Calculated properties

## Zn2WSc3 (P4/mmm)
PET-OMat-S (machine-learned potential) results
maximum zone-centre phonon frequency ω_max of the modelled cell: 228.8 cm⁻¹

## GaLaOSeS (P21/m)
r2SCAN meta-GGA results
maximum zone-centre phonon frequency ω_max of the modelled cell: 679.7 cm⁻¹
mixing energy relative to LaGaOS2 and LaGaOSe2 in the Pbcm structure: 7.387 meV/atom

## Sc3SiTe2 (C2/m)
PET-MAD-S 1.6 (machine-learned potential) results
maximum zone-centre phonon frequency ω_max of the modelled cell: 345.1 cm⁻¹

## galena (PbS) (Fm-3m)
rVV10 results
maximum zone-centre phonon frequency ω_max of the modelled cell: 117.9 cm⁻¹

## GaNi4Nb (P-1)
r2SCAN meta-GGA results
maximum zone-centre phonon frequency ω_max of the modelled cell: 305.0 cm⁻¹

## Mg3MnO4 (Pm-3m)
GGA-PBEsol results
maximum zone-centre phonon frequency ω_max of the modelled cell: 548.5 cm⁻¹
max. atomic spin moment ms: 4.245 Bohr magnetons

## SnCdAg2Se4 (Pm)
GGA-PBEsol results
maximum zone-centre phonon frequency ω_max of the modelled cell: 225.7 cm⁻¹

## A15 Zr3Sn (Pm-3n)
SevenNet-l3i5 (machine-learned potential) results
maximum zone-centre phonon frequency ω_max of the modelled cell: 146.1 cm⁻¹